Simulation summary

We ran DFT-PBEsol on Cd3FeCu2O6 [C2/m] (remark: without LO-TO splitting) and found that its top zone-centre optical mode is 598 1/cm.

We ran PET-OMat-S (machine-learned potential) on Ti2VNi [P4/mmm] (remark: without LO-TO splitting) and found that its top zone-centre optical mode is 283 1/cm.

When LaRhTe [F-43m] is calculated with DFT-PBEsol (remark: without LO-TO splitting), the top zone-centre optical mode is 157 1/cm.

When Cu2InAlSe4 [I-4] (biaxially strained by +1.5% in the (001) plane, cell otherwise fixed) is calculated with DFT-PBEsol (remark: without LO-TO splitting), the top zone-centre optical mode is 325 1/cm.

When C2F6S [P21/m] (at 1 GPa) is calculated with rVV10 (remark: without LO-TO splitting), the top zone-centre optical mode is 1745 1/cm.

We ran DFT-HSE06 on Hf2Pb [I4/mmm] (remark: without LO-TO splitting) and found that its top zone-centre optical mode is 154 1/cm.

When HgScAu2Si2 [P-6m2] is calculated with DFT-HSE06 (remark: without LO-TO splitting), the top zone-centre optical mode is 327 1/cm.

We ran DFT-r2SCAN on Ca2MgBiAs [Cmc21] (remark: without LO-TO splitting) and found that its top zone-centre optical mode is 282 1/cm.

We ran SevenNet-l3i5+D3(BJ) (machine-learned potential) on TiP2O6F2 [P-3m1] (-0.75% biaxial strain in the (0001) plane) (remark: without LO-TO splitting) and found that its top zone-centre optical mode is 1136 1/cm.

When Cd2SnGeP4 [I-4] is calculated with PET-MAD-S 1.6 (machine-learned potential) (remark: without LO-TO splitting), the top zone-centre optical mode is 355 1/cm.

When Lu2N [R-3m] is calculated with rVV10 (remark: without LO-TO splitting), the top zone-centre optical mode is 381 1/cm.

We ran SevenNet-l3i5 (machine-learned potential) on CaBiS2Cl [C2/m] (remark: without LO-TO splitting) and found that its top zone-centre optical mode is 286 1/cm.

When PdIn2 [Fm-3m] is calculated with DFT-r2SCAN (remark: without LO-TO splitting), the top zone-centre optical mode is 151 1/cm.

When LiCrSe2 [R3m] is calculated with PET-OMat-S (machine-learned potential) (remark: without LO-TO splitting), the top zone-centre optical mode is 395 1/cm.

When Fr6Se2IBr [P-6m2] is calculated with DFT-r2SCAN (remark: without LO-TO splitting), the top zone-centre optical mode is 140 1/cm.

When KAg3TiSe4 [P-43m] is calculated with PBEsol+SOC (remark: without LO-TO splitting), the top zone-centre optical mode is 322 1/cm.

We ran B3LYP on BaInO6I [P312] (remark: without LO-TO splitting) and found that its top zone-centre optical mode is 683 1/cm.

When Ba2GeO4 [I4/mmm] (-1% uniaxial strain along [001]) is calculated with DFT-HSE06 (remark: without LO-TO splitting), the top zone-centre optical mode is 559 1/cm.

We ran DFT-HSE06 on SrPbSO6 [P312] (in the CaPbSO6 lattice) (remark: without LO-TO splitting) and found that its top zone-centre optical mode is 793 1/cm.

When PdSe2I6 [P-1] (4 GPa) is calculated with PET-MAD-S 1.6+D3(BJ) (machine-learned potential) (remark: without LO-TO splitting), the top zone-centre optical mode is 245 1/cm.

We ran PET-OMat-S (machine-learned potential) on Hf6NiGa2 [P-62m] (remark: without LO-TO splitting) and found that its top zone-centre optical mode is 215 1/cm.

We ran DFT-HSE06 on TiV2Ru [F-43m] (remark: without LO-TO splitting) and found that its top zone-centre optical mode is 291 1/cm.

We ran DFT-PBEsol on TaSi [Pnma] (uniaxially strained by -0.5% along [001]) (remark: without LO-TO splitting) and found that its top zone-centre optical mode is 442 1/cm.

When Ca3Sb2S4Te2 [R-3m] (-0.75% biaxial strain parallel to (0001)) is calculated with r²SCAN+D3(BJ) (remark: without LO-TO splitting), the top zone-centre optical mode is 324 1/cm.

When SbGaN2 [R3m] is calculated with PET-MAD-S 1.6 (machine-learned potential) (remark: doubtful: it relaxed to a cell whose proportions differ from the given one's by over 8%; without LO-TO splitting), the top zone-centre optical mode is 645 1/cm.

When PbCdSn2Te4 [P2/m] is calculated with DFT (LDA) (remark: without LO-TO splitting), the top zone-centre optical mode is 121 1/cm.

We ran DFT-PBEsol on half-Heusler TaIrSn (remark: without LO-TO splitting) and found that its top zone-centre optical mode is 197 1/cm.

When Na3Li3TePo2 [Imm2] (uniaxially strained by +0.75% along [001]) is calculated with DFT-PBEsol (remark: without LO-TO splitting), the top zone-centre optical mode is 257 1/cm.

When A15 Mo3Al [Pm-3n] is calculated with DFT-HSE06 (remark: without LO-TO splitting), the top zone-centre optical mode is 359 1/cm.

We ran DFT-PBEsol on ScAgCuIn [F-43m] (-1% biaxial strain parallel to (001)) (remark: without LO-TO splitting) and found that its top zone-centre optical mode is 219 1/cm.

When Rh3Mg2In [P4/mmm] is calculated with DFT-PBEsol (remark: without LO-TO splitting), the top zone-centre optical mode is 325 1/cm.

When Cu2Si [Fm-3m] is calculated with DFT-HSE06 (remark: without LO-TO splitting), the top zone-centre optical mode is 315 1/cm.